Hf(NEtMe)4 adsorbed on bare cubic TaN(100), distorted, 0.65 intact molecules per nm²
functional: rev-vdW-DF2
remark: the same calculation in r2SCAN+rVV10 missed its lab check; the thin slab distorts; the surface is metastable, as it has a lower form
electronic adsorption energy ΔE_ads, exothermic negative: -3.22 eV

pristine copper (111) substrate, surface Cu atom (bonded to 9 Cu, and to N of the adsorbate; 0.1 Å above the adsorbate-free surface's top heavy atom) beside intact adsorbed aniline, surface concentration Γ = 1.14 nm⁻²
functional: r²SCAN on r²SCAN+rVV10 geometries
Q_Bader of Cu (ground state): 0.12 e
Bader atomic charge q(Cu) in the core-hole final state, hole charge counted: 0.62 e

amorphous In-Ga-Zn-O (In:Ga:Zn = 3:2:1), Ga atom (bonded to 5 O; 3.97 Å from the defect) at an O vacancy holding two H (charge 0; as two H on metals; the missing O was bonded to 2 In and 1 Zn; nearest metals In at 2.0 Å, Zn at 2.3 Å, In at 2.4 Å, Ga at 2.8 Å and Ga at 3.4 Å)
functional: r²SCAN
remark: such values missed their lab check; a learned potential made the glass
C_Q(⁷¹Ga): 11.8 MHz
η (EFG): 0.78

bare GaAs (110) substrate, Br atom (bonded to Ga of the surface) of reacted HBr (split into Br (on Ga) and H (on As)), surface concentration Γ = 0.74 nm⁻²
functional: r²SCAN+rVV10
remark: other products may be lower
distance from adsorbate Br to the bonded surface Ga atom: 2.38 Å
height above the topmost non-hydrogen atom of the adsorbate-free surface: 1.6 Å

COOH(ads) on Mo5Si3(110) with Si termination
functional: rev-vdW-DF2
remark: this method missed its lab check
ΔE_f (vs. H2O(g), CH4(g), H2(g)): 1.13 eV

defect complex of an oxygen vacancy and an added hydrogen atom near the a-Al2O3/a-In3GaZn2O8 heterointerface, within non-crystalline Al2O3, 5.2 Å from interface no. 1
functional: TASK
remark: one site in one model; the passivant doesn't stay bonded at the defect; includes a wider rearrangement of the stack; the same calculation in HSE06 missed its lab check
E(+3/+1) − E_V, with E_V of amorphous In3GaZn2O8: 1.83 eV

gas-phase ligand exchange SiH2I2 + SiH2Cl2 → SiH2ClI + SiH2ClI
functional: transition-state theory with Eckart tunneling on ωB97M-V//ωB97X-D3(BJ)
remark: not checked against measurements
log10 per-collision reaction probability (HPL, 100 °C): -26.3
log10 per-collision reaction probability (HPL, 200 °C): -21.9
log10 per-collision reaction probability (HPL, 300 °C): -19.0
log10 per-collision reaction probability (HPL, 400 °C): -17.0

amorphous SiO2 surface with an OH density of 4.1 nm⁻², reaction W(CO)6 → W(CO)5* + CO, cell footprint 1.45 nm², gas pressure set to 10 Pa
functional: transition-state theory on rev-vdW-DF2//r²SCAN+rVV10
remark: this method missed its lab check on sticking probabilities; one patch of a glass that a learned potential made; the slab has a lower form
activation energy of the reaction from the adsorbed state, from the local Arrhenius slope at 250 °C: 1.34 eV
decadic logarithm of the rate coefficient in s⁻¹ for reaction out of the adsorbed state at 250 °C: 0.3
log10 of the back-reaction rate constant in s⁻¹ at 250 °C: 9.1
log10 of the reaction probability at 250 °C: -12.2